When hexagonal intermetallic LaZnSn (space group P-6m2) is calculated with DFT (r2SCAN), the Drude plasma frequency is 2.41 eV, the vF,rms is 2.94 ×10⁵ m/s, the electrical resistivity times electron MFP is 28.9 ×10⁻¹⁶ Ω m², the minimum plasma frequency is 1.28 eV, the maximum plasma frequency is 2.81 eV and the ρλ product along the best axis is 21.4 ×10⁻¹⁶ Ω m².
We ran DFT (r2SCAN) on orthorhombic intermetallic Mg6AlBi (space group Amm2) and found that its Drude plasma frequency is 5.93 eV, its vF,rms is 9.52 ×10⁵ m/s, its electrical resistivity times electron MFP is 13.9 ×10⁻¹⁶ Ω m², its minimum plasma frequency is 5.59 eV, its maximum plasma frequency is 6.17 eV and its ρλ product along the best axis is 12.8 ×10⁻¹⁶ Ω m².
When tetragonal intermetallic Y2TiPt4Al3 (space group P-4m2) is calculated with DFT (r2SCAN), the Drude plasma frequency is 2.77 eV, the vF,rms is 3.03 ×10⁵ m/s, the electrical resistivity times electron MFP is 21.3 ×10⁻¹⁶ Ω m², the minimum plasma frequency is 0.64 eV, the maximum plasma frequency is 3.36 eV and the ρλ product along the best axis is 14.5 ×10⁻¹⁶ Ω m².
When Sc3Zr2In4 (space group C2/m) is calculated with DFT (r2SCAN), the Drude plasma frequency is 1.82 eV, the vF,rms is 2.30 ×10⁵ m/s, the electrical resistivity times electron MFP is 37.7 ×10⁻¹⁶ Ω m², the minimum plasma frequency is 1.41 eV, the maximum plasma frequency is 2.42 eV and the ρλ product along the best axis is 22.8 ×10⁻¹⁶ Ω m².